Task: estimate the TM result for Ta2NbHfN4 (Pmm2, No. 25).
Answer: N(E) within ~0.2 eV of EF 0.424 states/eV per atom

Q: What does BLYP give for CaIr2Ge2 (Fmmm)?
A: The average volume per atom is 19.5 Å³/atom.

Task: estimate the TM result for GaAl2P2Sb (I-4m2, No. 119) (external pressure of 2 GPa).
Answer: average volume per atom 22.2 Å³/atom

Task: estimate the BEEF-vdW result for SrPt3P (I4mm, No. 107).
Answer: ΔEf -0.80 eV/atom